Y_Mo substitutional defect in amorphous MoN (mean of the per-site values) was studied in RPBE on r2SCAN geometries (remark: not checked against measurements; a learned potential made the glass; other atoms move most in some hops; some hops don't start from their lowest state; the glass settled further at some sites; sites were chosen for an easy hop of the host's atom), where its activation barrier for a jump into an adjacent vacant Mo site equals 0.59 eV.
Ga on Mo's site in amorphous Mo2C (mean over sites) was studied in RPBE on r2SCAN geometries (remark: not checked against measurements; a learned potential made the glass; only 1 site gave a value; sites were chosen for an easy hop of the host's atom), where its activation barrier for a jump into an adjacent vacant Mo site equals 0.65 eV and its activation energy of the vacancy hop relative to that of Mo itself (difference in barriers minus vacancy binding) equals -0.15 eV.
Within DFT (r2SCAN), Si on Mo's site in amorphous Mo2C (mean over sites) (remark: not checked against measurements; a learned potential made the glass; sites were chosen for an easy hop of the host's atom) is found to have an activation barrier for a jump into an adjacent vacant Mo site of 0.71 eV.